formula; symmetry; case; theory; remark; result
(101̄0)-oriented Sc₃IrGa₅ surface; #189; 11.4 Å thick; HSE06; doubtful: it includes the strain energy of another functional's geometry; surface energy 1.63 J/m²
Ba₈CuGa₂; #12; -; r2SCAN; -; "length of lattice vector a 21.15 Å; b 5.711 Å; length of lattice vector c 8.051 Å; ρ 4.592 g/cm^3; mean nearest-neighbour distance 3.448 Å; angle β between the conventional lattice vectors a and c 104.6 °"
TiTaNbRh; #99; substitutional Au impurity at the Rh site, x_Au = 12.5%; r2SCAN; -; electronic density of states near the Fermi level (within about 0.4 eV) 0.768 states/eV per atom
Sc₂S₂Te; #71; -; MACE-MPA-0 (machine-learned potential); -; average volume per atom 25.4 Å3/atom
In₄Al₃As₂Sb₅; #8; substitutional Sn impurity at the Al site (next to 4 Sb), on 1 of 9 sublattice sites; mBEEF; doubtful: it includes the strain energy of another functional's geometry; substitution energy 1.15 eV
Ba₂HgO₂Br₂; #12; substitutional Te impurity at the Br site, on 1 of 8 sublattice sites; r2SCAN+rVV10; -; substitution energy 3.10 eV
NiSnSb; #166; -; HSE06; -; formation energy from the elements -0.12 eV/atom
Mg₁₀Zn₃Ga₃; #189; substitutional Sn impurity at the Mg site (next to 3 Ga, 2 Mg and 3 Zn), on 1 of 20 sublattice sites; r2SCAN; doubtful; substitution energy 0.51 eV
CoNi₄; #87; -; MACE-MPA-0 (machine-learned potential); without LO-TO splitting; maximum zone-center phonon frequency (no LO-TO splitting) 254 cm-1
Ta₃Mo₃C₄; #99; neutral Ta vacancy (site 1 of 3), 40-atom host supercell, chemical potentials taken from the elemental phases; PBEsol; -; defect formation enthalpy ΔHf 5.03 eV
Ti₂NbSb; #123; -; MACE-MPA-0 (machine-learned potential); -; "elastic tensor component C44 56.38 GPa; isotropic Poisson ratio (VRH) 0.332; longitudinal wave speed cL in a polycrystal 5.406 km s⁻¹; vt (polycrystal) 2.711 km s⁻¹; θD from the mean sound velocity 343.4 K"
HfPtS₃Se; -; substitutional P impurity at the Se site in a sheet, x_P = 16.7%; PBEsol; doubtful; valence band maximum below the vacuum level 6.01 eV